Computed values

Cs<sub>2</sub>AuI<sub>3</sub>Br<sub>2</sub> (P-1) | PBEsol (remark: doubtful: the gap is so narrow that the bands may be inverted) | effective mass of electrons 0.07 mₑ
As<sub>4</sub>Se<sub>2</sub>S<sub>3</sub> (C2/c), uniaxial strain ε = -2.4% along [100] | r²SCAN+D3(BJ) | effective mass of electrons 0.55 mₑ
CsKOsO<sub>4</sub> (I-4) | r²SCAN | effective mass of electrons 3.71 mₑ
K<sub>6</sub>O<sub>2</sub>ClBr (Cmmm) | PBEsol | effective mass of electrons 0.37 mₑ
B<sub>4</sub>N<sub>3</sub>P (Amm2) | v2-sregTM | effective mass of electrons 0.34 mₑ
GeBr<sub>3</sub> (R-3), in the GeI<sub>3</sub> lattice | rev-vdW-DF2 | effective mass of electrons 1.33 mₑ
SrSbS<sub>4</sub> (P-1), ε<sub>biax</sub> = +3% in the (001) plane, all other strains zero | PBEsol | effective mass of electrons 0.48 mₑ
Cu4ScInAl2S4Se4 (C2) | GLLB-SC | effective mass of electrons 0.21 mₑ
PbCuSeF (P4/nmm) | LDA | effective mass of electrons 0.27 mₑ
alpha-silver gallium oxide, uniaxial strain ε = -0.8% along [0001] | LAK | effective mass of electrons 0.34 mₑ
GeH2F2 (C2/m) | MS2 | effective mass of electrons 0.94 mₑ
C2N2S3 (Pnma), at 2 GPa | HSE12s | effective mass of electrons 0.78 mₑ